Simulation summary

α-cristobalite SiO$_2$(101) with a single-silanol density of 4.9 nm⁻², band of the bend of OH bonded to La and Si (the highest in wavenumber of 3 such; one mode per cell) at the reacting site before the step La-O-H* + Hf(NMe2)4 → La-O-Hf(NMe2)3* + HNMe2 (earlier: LaCp3 binds at O-H and loses Cp as CpH, then H2O replaces the grafted group's Cp with OH, releasing CpH (twice)), lateral cell size 1.6 nm² / r²SCAN+rVV10 (remark: such values missed their lab check in r2SCAN+rVV10; other bonds also changed, which the equation doesn't show) / harmonic wavenumber: 1143 cm-1 / harmonic wavenumber with D in place of H: 840 cm-1
inward oxygen diffusion at Al$_3$Ta(110) (Al-terminated), 1.4 O atoms/nm², from the lowest-energy site within 2.15 Å below the surface to the lowest-energy site at a depth of 2.15–5 Å / rev-vdW-DF2 (remark: not checked against measurements; not the effective barrier, as the route passes a lower minimum that would trap the atom) / energy of the saddle point relative to the starting site (without zero-point energy): 0.61 eV
polar Pca2₁ HfO$_2$ containing In on 6.25% of cation sites together with compensating O-site vacancies on 1.56% of O sites, (001) layer under equibiaxial strain of +2%, one Hf$_{30}$In$_2$O$_{63}$ special quasi-random cell, domain-wall-free polarization reversal through the tetragonal phase / r²SCAN+rVV10 (remark: the tetragonal structure is no minimum here, so the path may pass by others) / mean travel of the anions relative to the cations: 0.503 Å / effective charge of an anion over its travel: -1.87 e
N on Si's site with added H near the interface of nitrided SiO2 on 4H-SiC(11-20), Δz = 2.3 Å into 4H-SiC from interface 1 / HSE06 (remark: one site in one model; includes a wider rearrangement of the stack; the passivant doesn't stay bonded at the defect; its depth differs with its charge; not checked against measurements) / binding energy (positive if bound) relative to interstitial H 6.8 Å into the 4H-SiC (Fermi level at the VBM of 4H-SiC): 1.74 eV
Si$_2$N$_2$O [Cmc2$_1$], P incorporated on the Si sublattice neighboring Al incorporated on the Si sublattice, charge +1, spin 1/2, about C1 symmetry, nucleus: Si with 1 O at 1.62 Å and 3 N at 1.70 to 1.76 Å, 1.76 Å from the atom with the most spin / r²SCAN on HSE06 geometries / net spin on the atom (in its Voronoi cell): -0.004 electrons
reaction CuI* → Cu* + I* on Al-terminated θ-CuAl$_2$(001) precovered with 21.9 Cu per nm², simulation cell of 1.46 nm² in the surface plane / harmonic transition-state theory on rev-vdW-DF2 (remark: this method missed its lab check on clean surfaces' barriers; the surface itself rearranges; the layer rearranges into a lower form than its reference; an adsorbed state may be short-lived; it may split as it lands; the layer has a lower arrangement that the search missed; the barrier may be far too high, as the path may not begin at the reactant's lowest pose; counts from the reactant's rearranged layer; the top may be too high, as its layer is in a higher form than the reactant's; the layer is metastable) / log10 of the forward rate constant in s⁻¹ (200 °C): 4.3 / log10 of the forward rate constant in s⁻¹ (300 °C): 5.8 / log10 of the forward rate constant in s⁻¹ (400 °C): 6.9
Ni$_2$Al$_3$ [P-3m1], free-standing 1.11 nm thick (10-10) film, thickness 10 atomic layers, two Al-terminated surfaces, T = 300 K, I ∥ [0001] / PBEsol on rescaled r²SCAN geometries (remark: not checked against measurements) / ballistic conductance per width: 5.09 G₀/nm / ballistic conductance per cross-sectional area: 0.356 ×10¹⁵ S/m² / ratio to the bulk's ballistic conductance per area: 0.770 / ratio to the bulk's conductivity (at the same constant relaxation time): 0.628
interstitial O in amorphous In-Ga oxide (In:Ga = 1:2), at a site where it rests at charge 0 as a peroxide ion, with O bonded to Ga at 1.95 Å, In at 2.18 Å, and O bonded to In at 2.14 Å, In at 2.15 Å, Fermi level at the conduction band minimum, against ½O2 / HSE06 (remark: a learned potential made the glass; not checked against measurements, and a related check on crystals missed; one site in one model; includes a lasting rearrangement of the glass) / formation energy (charge -2): -1.46 eV